Computed values

Compound, Symmetry, System, Theory, Conduction band minimum below the vacuum level [eV]
hexagonal diamond Sn, P63/mmc, "(10-10) surface, 8.0 Å film, hydrogen-capped", PBE+D3(BJ), 3.9